{"formula": "La2S3", "sg": "Ia-3, cubic", "xc": "r²SCAN+rVV10", "bulk-to-shear modulus ratio": 3.18, "longitudinal sound velocity vL [km s⁻¹]": 4.56, "transverse wave speed cT [km s⁻¹]": 2.15, "mean sound speed [km s⁻¹]": 2.42, "Debye temperature TD [K]": 231, "minimum lattice thermal conductivity [W/mK]": 0.51, "expt.": "La2S3 (β (tetragonal)): Debye temperature = 320 K (calorimetric, from lattice specific heat at 70 K)"}
{"formula": "Sc4NTe3", "sg": "Cmmm, orthorhombic", "xc": "r2SCAN meta-GGA", "remark": "metallic, and in good metals electrons carry most of the heat", "bulk-to-shear modulus ratio": 1.75, "longitudinal sound velocity vL [km s⁻¹]": 5.00, "transverse wave speed cT [km s⁻¹]": 2.85, "mean sound speed [km s⁻¹]": 3.17, "Debye temperature TD [K]": 338, "minimum lattice thermal conductivity [W/mK]": 0.76}
{"formula": "WNiZn2O6", "sg": "P21/c, monoclinic", "xc": "r²SCAN+U", "bulk-to-shear modulus ratio": 2.28, "longitudinal sound velocity vL [km s⁻¹]": 6.16, "transverse wave speed cT [km s⁻¹]": 3.24, "mean sound speed [km s⁻¹]": 3.62, "Debye temperature TD [K]": 497, "minimum lattice thermal conductivity [W/mK]": 1.5}
{"formula": "ordered SrTe0.5S0.5", "sg": "R-3m, rhombohedral", "xc": "r²SCAN+rVV10", "bulk-to-shear modulus ratio": 1.54, "longitudinal sound velocity vL [km s⁻¹]": 4.34, "transverse wave speed cT [km s⁻¹]": 2.56, "mean sound speed [km s⁻¹]": 2.83, "Debye temperature TD [K]": 266, "minimum lattice thermal conductivity [W/mK]": 0.52}
{"formula": "VBiSe2", "sg": "C2, monoclinic", "xc": "r2SCAN meta-GGA", "remark": "metallic, and in good metals electrons carry most of the heat", "bulk-to-shear modulus ratio": 3.26, "longitudinal sound velocity vL [km s⁻¹]": 3.56, "transverse wave speed cT [km s⁻¹]": 1.66, "mean sound speed [km s⁻¹]": 1.87, "Debye temperature TD [K]": 191, "minimum lattice thermal conductivity [W/mK]": 0.45}
{"formula": "Sc8C3OSe4", "sg": "R-3m, rhombohedral", "xc": "r2SCAN meta-GGA", "remark": "metallic, and in good metals electrons carry most of the heat", "bulk-to-shear modulus ratio": 1.41, "longitudinal sound velocity vL [km s⁻¹]": 7.10, "transverse wave speed cT [km s⁻¹]": 4.29, "mean sound speed [km s⁻¹]": 4.74, "Debye temperature TD [K]": 560, "minimum lattice thermal conductivity [W/mK]": 1.4}
{"formula": "AlMnSc", "sg": "Imma, orthorhombic", "xc": "r2SCAN meta-GGA", "remark": "metallic, and in good metals electrons carry most of the heat", "bulk-to-shear modulus ratio": 1.22, "longitudinal sound velocity vL [km s⁻¹]": 6.49, "transverse wave speed cT [km s⁻¹]": 4.07, "mean sound speed [km s⁻¹]": 4.48, "Debye temperature TD [K]": 513, "minimum lattice thermal conductivity [W/mK]": 1.2}
{"formula": "PdMg4Ba", "sg": "Pmma, orthorhombic", "xc": "r2SCAN meta-GGA", "remark": "metallic, and in good metals electrons carry most of the heat", "bulk-to-shear modulus ratio": 1.94, "longitudinal sound velocity vL [km s⁻¹]": 3.90, "transverse wave speed cT [km s⁻¹]": 2.15, "mean sound speed [km s⁻¹]": 2.40, "Debye temperature TD [K]": 239, "minimum lattice thermal conductivity [W/mK]": 0.51}
{"formula": "Ga2Ir2MnTi2Mg", "sg": "P-4m2, tetragonal", "xc": "r2SCAN meta-GGA", "remark": "metallic, and in good metals electrons carry most of the heat", "bulk-to-shear modulus ratio": 3.04, "longitudinal sound velocity vL [km s⁻¹]": 4.96, "transverse wave speed cT [km s⁻¹]": 2.37, "mean sound speed [km s⁻¹]": 2.67, "Debye temperature TD [K]": 324, "minimum lattice thermal conductivity [W/mK]": 0.90}
{"formula": "Ru3Ba2O8", "sg": "C2/m, monoclinic", "xc": "r2SCAN meta-GGA", "bulk-to-shear modulus ratio": 3.82, "longitudinal sound velocity vL [km s⁻¹]": 5.15, "transverse wave speed cT [km s⁻¹]": 2.27, "mean sound speed [km s⁻¹]": 2.56, "Debye temperature TD [K]": 309, "minimum lattice thermal conductivity [W/mK]": 0.89}
{"formula": "PtSr8N4", "sg": "R-3m, rhombohedral", "xc": "r²SCAN+rVV10", "remark": "metallic, and in good metals electrons carry most of the heat", "bulk-to-shear modulus ratio": 1.88, "longitudinal sound velocity vL [km s⁻¹]": 3.78, "transverse wave speed cT [km s⁻¹]": 2.10, "mean sound speed [km s⁻¹]": 2.34, "Debye temperature TD [K]": 232, "minimum lattice thermal conductivity [W/mK]": 0.49}
{"formula": "TaV6Mo2", "sg": "C2/m", "xc": "r2SCAN meta-GGA", "remark": "metallic, and in good metals electrons carry most of the heat", "bulk-to-shear modulus ratio": 3.76, "longitudinal sound velocity vL [km s⁻¹]": 5.53, "transverse wave speed cT [km s⁻¹]": 2.45, "mean sound speed [km s⁻¹]": 2.76, "Debye temperature TD [K]": 339, "minimum lattice thermal conductivity [W/mK]": 0.98}
{"formula": "AgBa5", "sg": "C2/m, monoclinic", "xc": "r2SCAN meta-GGA", "remark": "metallic, and in good metals electrons carry most of the heat", "bulk-to-shear modulus ratio": 1.58, "longitudinal sound velocity vL [km s⁻¹]": 2.22, "transverse wave speed cT [km s⁻¹]": 1.30, "mean sound speed [km s⁻¹]": 1.44, "Debye temperature TD [K]": 113, "minimum lattice thermal conductivity [W/mK]": 0.18}
{"formula": "RhNb2Si2", "sg": "C2/m, monoclinic", "xc": "r2SCAN meta-GGA", "remark": "metallic, and in good metals electrons carry most of the heat", "bulk-to-shear modulus ratio": 2.06, "longitudinal sound velocity vL [km s⁻¹]": 6.85, "transverse wave speed cT [km s⁻¹]": 3.71, "mean sound speed [km s⁻¹]": 4.15, "Debye temperature TD [K]": 499, "minimum lattice thermal conductivity [W/mK]": 1.3}
{"formula": "Zn6Y2Ba", "sg": "P6/mmm, hexagonal", "xc": "r2SCAN meta-GGA", "remark": "metallic, and in good metals electrons carry most of the heat", "bulk-to-shear modulus ratio": 2.09, "longitudinal sound velocity vL [km s⁻¹]": 3.88, "transverse wave speed cT [km s⁻¹]": 2.10, "mean sound speed [km s⁻¹]": 2.34, "Debye temperature TD [K]": 249, "minimum lattice thermal conductivity [W/mK]": 0.57}
{"formula": "GaIrLa3", "sg": "P-1, triclinic", "xc": "r2SCAN meta-GGA", "remark": "metallic, and in good metals electrons carry most of the heat", "bulk-to-shear modulus ratio": 3.53, "longitudinal sound velocity vL [km s⁻¹]": 2.76, "transverse wave speed cT [km s⁻¹]": 1.25, "mean sound speed [km s⁻¹]": 1.41, "Debye temperature TD [K]": 137, "minimum lattice thermal conductivity [W/mK]": 0.31}
{"formula": "SrScO4B", "sg": "Pnma, orthorhombic", "xc": "r2SCAN meta-GGA", "bulk-to-shear modulus ratio": 2.62, "longitudinal sound velocity vL [km s⁻¹]": 6.81, "transverse wave speed cT [km s⁻¹]": 3.42, "mean sound speed [km s⁻¹]": 3.84, "Debye temperature TD [K]": 492, "minimum lattice thermal conductivity [W/mK]": 1.4}
{"formula": "In3Ir2Hf3", "sg": "P-62m, hexagonal", "xc": "r2SCAN meta-GGA", "remark": "metallic, and in good metals electrons carry most of the heat", "bulk-to-shear modulus ratio": 2.23, "longitudinal sound velocity vL [km s⁻¹]": 4.16, "transverse wave speed cT [km s⁻¹]": 2.20, "mean sound speed [km s⁻¹]": 2.46, "Debye temperature TD [K]": 271, "minimum lattice thermal conductivity [W/mK]": 0.65}
{"formula": "LaBa3O4", "sg": "C2/m, monoclinic", "xc": "r2SCAN meta-GGA", "remark": "metallic, and in good metals electrons carry most of the heat", "bulk-to-shear modulus ratio": 1.94, "longitudinal sound velocity vL [km s⁻¹]": 4.69, "transverse wave speed cT [km s⁻¹]": 2.59, "mean sound speed [km s⁻¹]": 2.89, "Debye temperature TD [K]": 317, "minimum lattice thermal conductivity [W/mK]": 0.75}
{"formula": "Y4SiTe2Se", "sg": "P2/m, monoclinic", "xc": "r²SCAN+rVV10", "remark": "metallic, and in good metals electrons carry most of the heat", "bulk-to-shear modulus ratio": 1.59, "longitudinal sound velocity vL [km s⁻¹]": 4.83, "transverse wave speed cT [km s⁻¹]": 2.82, "mean sound speed [km s⁻¹]": 3.13, "Debye temperature TD [K]": 312, "minimum lattice thermal conductivity [W/mK]": 0.65}
{"formula": "AlCr4B6 MAB phase", "xc": "r2SCAN meta-GGA", "remark": "metallic, and in good metals electrons carry most of the heat", "bulk-to-shear modulus ratio": 1.19, "longitudinal sound velocity vL [km s⁻¹]": 9.56, "transverse wave speed cT [km s⁻¹]": 6.02, "mean sound speed [km s⁻¹]": 6.62, "Debye temperature TD [K]": 967, "minimum lattice thermal conductivity [W/mK]": 2.9}
{"formula": "NbW2", "sg": "P-3m1", "xc": "r2SCAN meta-GGA", "remark": "metallic, and in good metals electrons carry most of the heat", "bulk-to-shear modulus ratio": 2.44, "longitudinal sound velocity vL [km s⁻¹]": 5.19, "transverse wave speed cT [km s⁻¹]": 2.67, "mean sound speed [km s⁻¹]": 2.99, "Debye temperature TD [K]": 350, "minimum lattice thermal conductivity [W/mK]": 0.91}
{"formula": "ErCuTe2O6Br", "sg": "P21/c, monoclinic", "xc": "r2SCAN meta-GGA", "bulk-to-shear modulus ratio": 1.74, "longitudinal sound velocity vL [km s⁻¹]": 3.99, "transverse wave speed cT [km s⁻¹]": 2.28, "mean sound speed [km s⁻¹]": 2.53, "Debye temperature TD [K]": 294, "minimum lattice thermal conductivity [W/mK]": 0.73}
{"formula": "EuB6", "sg": "Pm-3m, cubic", "xc": "r2SCAN meta-GGA", "remark": "metallic, and in good metals electrons carry most of the heat", "bulk-to-shear modulus ratio": 1.35, "longitudinal sound velocity vL [km s⁻¹]": 7.88, "transverse wave speed cT [km s⁻¹]": 4.81, "mean sound speed [km s⁻¹]": 5.31, "Debye temperature TD [K]": 728, "minimum lattice thermal conductivity [W/mK]": 2.1, "expt.": "Debye temperature = 735 K"}